DFT results

Pb₄BeS₄Se [Cm]
functional: DFT-PBEsol
⟨d⟩ from the Be site to its 6 NNs: 2.713 Å